DFT results

amorphous Ga-Zn-O with Ga:Zn = 2:1, Ga atom (with a share of the trapped electrons; neighbours O at 1.84, 1.95 and 2.07 Å; nearest metal Ga at 2.64 Å; 1.54 Å from the defect) at an O vacancy (charge 0; the missing O was bonded to 3 Ga; nearest metals Ga at 1.4 Å, Ga at 1.5 Å, Ga at 2.8 Å, Ga at 3.4 Å and Ga at 3.6 Å)
functional: r2SCAN ΔSCF
remark: not checked against measurements; a learned potential made the glass; includes a lasting rearrangement of the glass
gallium 2p core-level binding energy minus its mean value in the film without defects: -0.42 eV

amorphous Ga-Zn-O with Ga:Zn = 1:2, Ga atom (with a share of the trapped electrons; neighbours O at 1.88, 1.88 and 1.96 Å; nearest metal Zn at 2.37 Å; 1.71 Å from the defect) at an O vacancy (charge 0; the missing O was bonded to 1 Ga and 3 Zn; nearest metals Zn at 1.4 Å, Ga at 1.7 Å, Zn at 2.5 Å, Zn at 2.7 Å and Zn at 2.8 Å)
functional: LAK ΔSCF on r2SCAN geometries
remark: not checked against measurements; a learned potential made the glass
gallium 2p core-level binding energy minus its mean value in the film without defects: -0.60 eV

non-crystalline In–Ga–Zn oxide with [In]:[Ga]:[Zn] = 1:4:1, Ga atom (neighbours O at 1.85, 1.86, 1.89 and 1.93 Å; nearest metal Ga at 2.87 Å; 2.38 Å from the defect) at interstitial H (charge +1; as a hydroxyl; nearest metals Ga at 2.4 Å, Ga at 2.6 Å, In at 2.6 Å, Zn at 2.8 Å and In at 3.3 Å)
functional: r2SCAN ΔSCF
remark: not checked against measurements; a learned potential made the glass; includes a lasting rearrangement of the glass; without the cell's charged background, about 0.2 eV higher per unit of positive charge
gallium 2p core-level binding energy minus its mean value in the film without defects: 0.37 eV

monoclinic ZrO2 (P21/c), Ga on Zr's site next to Sr on Zr's site, charge -3, atom: Ga with 6 O at 1.87 to 2.24 Å, part of the defect
functional: r2SCAN ΔSCF
remark: such values missed their lab check, which had only other elements
Ga 2p core-level binding energy shift relative to substitutional Ga on the Zr site in charge state -1: -0.51 eV
initial-state Ga 2p binding-energy shift with respect to the Ga_Zr defect with charge -1: -0.51 eV
Ga 2p XPS shift due to final-state effects (referenced to gallium substituting for zirconium in the -1 charge state): 0.00 eV

amorphous In-Ga-O with In:Ga = 2:1, Ga atom (neighbours O at 1.88, 1.89, 1.90 and 2.00 Å; H at 1.77 Å; nearest metal In at 2.96 Å; 1.77 Å from the defect) at interstitial H (charge -1; as H on metal; nearest metals Ga at 1.8 Å, In at 1.9 Å, Ga at 2.5 Å, Ga at 2.9 Å and Ga at 3.1 Å)
functional: HSE06 ΔSCF on r2SCAN geometries
remark: not checked against measurements; a learned potential made the glass; usually not the lowest form at this charge; without the cell's charged background, about 0.2 eV higher per unit of positive charge
gallium 2p core-level binding energy minus its mean value in the film without defects: -0.28 eV

non-crystalline In–Ga–Zn oxide with [In]:[Ga]:[Zn] = 1:3:6, Ga atom (neighbours O at 1.82, 1.82 and 1.88 Å; H at 1.62 Å; nearest metal Zn at 2.85 Å; 1.62 Å from the defect) at an O vacancy holding one H (charge +1; as H on metal; the missing O was bonded to 1 Ga and 3 Zn; nearest metals Ga at 1.7 Å, Zn at 2.0 Å, Zn at 2.1 Å, Zn at 2.6 Å and Zn at 3.4 Å)
functional: r2SCAN ΔSCF
remark: not checked against measurements; a learned potential made the glass; without the cell's charged background, about 0.2 eV higher per unit of positive charge
gallium 2p core-level binding energy minus its mean value in the film without defects: 0.06 eV

Al2O3/Al0.25Ga0.75N(0001), Ga atom (bonded to 4 N at 1.86 to 2.00 Å; 1.9 Å from the defect's centre; 1.6 Å into the Al0.25Ga0.75N from the interface at the N face (000-1) of Al0.25Ga0.75N) at an N dangling bond (backed by three Ga) (charge -1; 1.0 Å into the Al0.25Ga0.75N from the interface at the N face (000-1) of Al0.25Ga0.75N) in a stack
functional: HSE06 ΔSCF
remark: atoms' shifts narrowly missed their lab check; one small model of the interface; the glass has partly ordered
ΔBE (Ga 2p, same atom, with defect minus without): -0.95 eV

a-InGaZnO4 (cooling rate 270 K/ps), metal atom (of those within 4 Å) whose 1s level changes most at interstitial H (charge +1)
functional: r2SCAN ΔSCF
remark: not checked against measurements; a learned potential made the glass; without the cell's charged background, about 0.2 eV higher per unit of positive charge; some sites include a lasting rearrangement of the glass
Ga 2p XPS binding-energy shift from the element's average in the defect-free film (mean over 14 Ga-occupied sites): 0.35 eV
lowest Ga 2p binding energy shift among 14 Ga sites with respect to the Ga average in the defect-free film: -0.08 eV
E_b(Ga 2p, highest of 14 Ga sites) − E_b(Ga 2p, defect-free film mean): 0.63 eV
average Ga 2p binding energy shift of the 10 Ga atoms coordinated by 4 O, with respect to the Ga average in the defect-free film: 0.37 eV
average Ga 2p binding energy shift of the 4 Ga atoms coordinated by 5 O, with respect to the Ga average in the defect-free film: 0.28 eV
Zn 2p XPS binding-energy shift from the element's average in the defect-free film (mean over 13 Zn-occupied sites): 0.43 eV

non-crystalline In–Ga–Zn oxide with [In]:[Ga]:[Zn] = 2:1:2, Ga atom (with a share of the trapped electrons; neighbours O at 1.92, 1.94 and 2.01 Å; nearest metal Zn at 2.49 Å; 1.58 Å from the defect) at an O vacancy (charge 0; the missing O was bonded to 2 In, 1 Ga and 1 Zn; nearest metals Zn at 1.5 Å, Ga at 1.6 Å, In at 2.7 Å, In at 2.7 Å and Zn at 3.2 Å)
functional: r2SCAN ΔSCF
remark: not checked against measurements; a learned potential made the glass
gallium 2p core-level binding energy minus its mean value in the film without defects: -0.27 eV

non-crystalline In–Ga–Zn oxide with [In]:[Ga]:[Zn] = 3:1:1, nearest metal to an H on metal at an O vacancy holding one H (charge +1)
functional: LAK ΔSCF on r2SCAN geometries
remark: not checked against measurements; a learned potential made the glass; without the cell's charged background, about 0.2 eV higher per unit of positive charge; some sites include a lasting rearrangement of the glass
Ga 2p XPS binding-energy shift from the element's average in the defect-free film (mean over 8 Ga-occupied sites): 0.15 eV
lowest Ga 2p binding energy shift among 8 Ga sites with respect to the Ga average in the defect-free film: -0.32 eV
E_b(Ga 2p, highest of 8 Ga sites) − E_b(Ga 2p, defect-free film mean): 0.63 eV
average Ga 2p BE shift for the 3 sites with 3 O and 1 H nearest neighbors (vs. the Ga mean in the defect-free film): 0.04 eV
average Ga 2p BE shift for the 5 sites with 4 O and 1 H nearest neighbors (vs. the Ga mean in the defect-free film): 0.21 eV
In 3d XPS binding-energy shift from the element's average in the defect-free film (mean over 10 In-occupied sites): 0.14 eV

pseudomorphic Al0.25Ga0.75N layer on a GaN(0001) substrate, Ga atom (bonded to 4 N at 1.95 to 1.96 Å; 3.4 Å from the defect's centre; 4.2 Å into the Al0.25Ga0.75N from the interface at the Ga face (0001) of GaN) (the lower in binding energy of 2 such) at interstitial H (charge +1; 5.3 Å into the Al0.25Ga0.75N from the interface at the Ga face (0001) of GaN) in a stack
functional: r2SCAN ΔSCF on HSE06 geometries
remark: atoms' shifts narrowly missed their lab check; one small model of the interface; the alloy is an ordered stand-in; includes this model's interface dipole
Ga 2p binding energy minus its average over interior sites of the GaN without the defect: 0.42 eV

zincblende GaAs (F-43m), vacancy on the Ga sublattice complexed with a S atom occupying an As lattice site, charge -2, atom: Ga with 1 S at 2.37 Å and 3 As at 2.45 to 2.46 Å, 2.4 Å from the defect
functional: r2SCAN ΔSCF
remark: such values missed their lab check, which had only other elements; one k-point can split like atoms by about 0.3 eV
ΔBE(Ga 2p) vs. defect-free bulk: -0.11 eV
initial-state component of the gallium 2p XPS chemical shift, referenced to the defect-free host: -0.19 eV
final-state contribution to the Ga 2p core-level shift relative to the perfect crystal: 0.08 eV